DFT results

## Cd4 Te5 Zn1 (Cm), (010) facet, t_film = 9.0 Å
HSE06 results
calculated Eg: 2.3 eV
expt.: Cd0.8Zn0.2Te (alloy, F-43m): optical gap = 1.57 eV (300 K, transmission cut-on energy, optical transmission)